compound & system & method & remark & classical thermal barrier for electron capture from the 1D configuration-coordinate model, starting charge state +3 [eV] & Marcus barrier for electron capture in charge state +3 [eV] \\
\hline
monoclinic HfO2 & C interstitial, overall spin moment 1 μB when the defect charge is +3, 0 μB when it is +2, metastable arrangement when it is +3 & HISS & one charge is never the lowest (negative U); such barriers missed their lab check, and real ones can be far lower & 1.69 & 2.02 \\